Computed values

## [Hf(C7H3NO4)(OH)2(H2O)2](aq), pentagonal bipyramidal, singlet, ligand bound by 2 carboxyl O and 1 ring N; ligand, in any protonation state: dipicolinate
B3LYP-D4/C-PCM with 12 explicit outer waters results
average distance from hafnium to the coordinated carboxyl oxygen: 2.208 Å
average Hf–N(ring) bond length: 2.358 Å
mean Hf–O(hydroxo) distance: 2.046 Å
mean bond length ⟨Hf–Ow⟩: 2.228 Å
number of solute–outer water hydrogen bonds with the solute as donor: 5
nHB accepted from outer-shell waters: 5